Computed values

compound & system & theory & remark & wavenumber of the lowest of three localised nitrogen modes in a rigid host [cm-1] & ν$_{2}$ of N (fixed host, ν$_{1}$ ≤ ν$_{2}$ ≤ ν$_{3}$) [cm-1] & ν$_{max}$ of the three N modes (host fixed) [cm-1] \\
\hline
additional N atom in a-Al$_{60}$Ti$_{40}$ & in one cell, at the highest saddle of the easiest endless path, with nearby atoms Al 1.83, Ti 1.94, Ti 2.01, Ti 2.14, Ti 2.17 Å away & r²SCAN & a learned potential made the glass; no mode is imaginary here, as the unstable one also moves the host & 273 & 381 & 662 \\